At the rev-vdW-DF2 level, the formation of CCCCC* and H* from CCCHCC* on the Al/Co-terminated CoAl(110) slab with I preadsorbed at an areal density of 3.3 nm⁻² (periodic surface cell of 0.91 square nanometres) (remark: not checked against measurements) shows a reaction energy (each species adsorbed separately) of 0.63 eV.